| Crystal | System | Theory | Remark | Result |
|---|---|---|---|---|
| gas-phase ion-pair formation e⁻ + Cu(dmap) → Cu⁻ + dmap⁺ (rearranged) + e⁻ | dmap: 1-dimethylamino-2-propoxo | ωB97M-V//ωB97X-D3(BJ) | not checked against measurements | reaction threshold energy from thermochemistry at 0 K 6.80 eV |
| B20 AlPt | after r2SCAN structural relaxation | r2SCAN + Boltzmann transport with a constant mean free path | this method missed its lab check | ordinary RH at 295 K (low-field limit, negative if electron-like) 15.1 ×10⁻¹⁰ m³/C |